DFT results

SnGeBi<sub>4</sub>S<sub>8</sub>, two-dimensional (2D) nanosheet / PBE+D3(BJ) (remark: doubtful) / work function 6.1 eV
MoPtS<sub>4</sub>, two-dimensional (2D) nanosheet / GGA-PBE / work function 5.2 eV
PdTa2Te5, sheet / r²SCAN / work function 4.8 eV
Mo<sub>2</sub>Nb<sub>2</sub>S<sub>5</sub>Se<sub>3</sub>, two-dimensional (2D) nanosheet, +2% biaxial strain in its plane / GGA-PBE / work function 5.8 eV
SnTaSe<sub>2</sub>S<sub>2</sub>, two-dimensional (2D) nanosheet / PW91 (remark: doubtful) / work function 5.2 eV
GeGa2Te4, sheet / GGA-PBEsol (remark: doubtful) / work function 4.8 eV
CuBi2S4, sheet / r²SCAN / work function 5.9 eV
SnZrSe<sub>4</sub>, two-dimensional (2D) nanosheet, +2.4% uniaxial strain in its plane, at right angles to a shortest lattice vector / r²SCAN / work function 6.1 eV
VZrSe<sub>2</sub>Te<sub>2</sub>, two-dimensional (2D) nanosheet, +1.6% biaxial strain in its plane / GGA-PBEsol (remark: doubtful) / work function 5.0 eV
CuO (cupric oxide), two-dimensional (2D) nanosheet, +2.4% uniaxial strain in its plane, at right angles to a shortest lattice vector / revPBE / work function 4.7 eV
SnPbSe<sub>3</sub>, two-dimensional (2D) nanosheet, +2.4% uniaxial strain in its plane, at right angles to a shortest lattice vector / r2SCAN+rVV10 (remark: doubtful) / work function 6.0 eV
WVZr<sub>2</sub>Se<sub>8</sub>, two-dimensional (2D) nanosheet, +2.4% biaxial strain in its plane / GGA-PBE (remark: not the ground state) / work function 5.3 eV
W<sub>2</sub>NbS<sub>3</sub>Se<sub>3</sub>, two-dimensional (2D) nanosheet / rVV10 (remark: doubtful) / work function 5.8 eV
SnGeSe<sub>4</sub>, two-dimensional (2D) nanosheet, on the lattice of SnGeS4 / GGA-PBEsol / work function 5.2 eV
PtMoSe<sub>2</sub>Te<sub>2</sub>, two-dimensional (2D) nanosheet, on the lattice of ZrPtSe2Te2 / GGA-PBEsol (remark: doubtful) / work function 4.5 eV
FeCa<sub>2</sub>O<sub>3</sub>Cl, two-dimensional (2D) nanosheet, -2% biaxial strain in its plane / PW91 / work function 4.7 eV
MoWO<sub>6</sub>, two-dimensional (2D) nanosheet, -1% biaxial strain in its plane / GGA-PBE (remark: doubtful) / work function 8.6 eV
TaSe2, sheet / GGA-PBEsol / work function 5.5 eV
InSbSe2Te, sheet / GGA-PBEsol / work function 5.6 eV
PbTiSe<sub>2</sub>Te<sub>2</sub>, two-dimensional (2D) nanosheet / GGA-PBEsol (remark: doubtful) / work function 5.1 eV
VTe2, sheet, +2.25% uniaxial strain in its plane, at right angles to a shortest lattice vector, other dimensions held / GGA-PBE / work function 4.6 eV
Cu<sub>2</sub>SbPSe<sub>6</sub>, two-dimensional (2D) nanosheet / GGA-PBEsol (remark: doubtful) / work function 4.8 eV
CoNbTe<sub>2</sub>, two-dimensional (2D) nanosheet, -2% biaxial strain in its plane / GGA-PBEsol / work function 4.4 eV
WSnS<sub>2</sub>Se<sub>2</sub>, two-dimensional (2D) nanosheet / r²SCAN / work function 5.4 eV
SnCuO<sub>2</sub>, two-dimensional (2D) nanosheet, +1.5% biaxial strain in its plane / GGA-PBEsol / work function 5.3 eV
WTiS<sub>2</sub>Se<sub>2</sub>, two-dimensional (2D) nanosheet / r²SCAN (remark: doubtful) / work function 6.0 eV
Ge<sub>3</sub>S<sub>2</sub>Se<sub>4</sub>, two-dimensional (2D) nanosheet / GGA-PBE (remark: doubtful) / work function 5.8 eV
SnVS<sub>4</sub>, two-dimensional (2D) nanosheet / WC / work function 5.9 eV
Sn<sub>2</sub>ZrHfSe<sub>8</sub>, two-dimensional (2D) nanosheet, -1.2% uniaxial strain in its plane, at right angles to a shortest lattice vector / GGA-PBEsol / work function 5.8 eV
TaMoS<sub>4</sub>, two-dimensional (2D) nanosheet, on the lattice of MoReS4 / DFT-LDA / work function 6.1 eV
Ni2PClBr2, sheet, -3% uniaxial strain in its plane, at right angles to a shortest lattice vector / GGA-PBEsol (remark: doubtful) / work function 5.5 eV
MnPSe<sub>3</sub> (manganese phosphorus triselenide), two-dimensional (2D) nanosheet / GGA-PBEsol / work function 4.4 eV